First-principles data

formula; symmetry; case; theory; remark; result
AuIn2; Fm-3m; Ir substituting for In, 1 in 16; LAK; doubtful; electronic DOS in a window of about ±0.4 eV centered on the Fermi energy 0.368 states/eV per atom
TiAgAl2; P4mm; -; DFT-PBEsol; -; elastic Debye temperature θD 331.1 K